DFT results

| Formula | System | Method | Remark | ε(+2/+1) above the valence band of orthorhombic-phase Hf0.5Zr0.5O2 [eV] | ε(+1/0) above the valence band of orthorhombic-phase Hf0.5Zr0.5O2 [eV] |
|---|---|---|---|---|---|
| O vacancy with added 2 H near the interface of orthorhombic Hf0.5Zr0.5O2(100) on amorphous SiO2 | at a depth of 0.3 Å in orthorhombic Hf0.5Zr0.5O2, measured from interface 1 | HISS | one site in one model; a metastable level in HSE06; includes a wider rearrangement of the stack; the same calculation in HSE06 missed its lab check | 5.36 | 3.63 |